DFT results

Calculations on KLiNb2O6 [R3] with r²SCAN (remark: doubtful) yield a direction-averaged hole mass m_h (harmonic mean) of 2.253 m0. With WC, we obtain for trigonal TiSiC2 [P3m1] a direction-averaged hole mass m_h (harmonic mean) of 1.637 m0.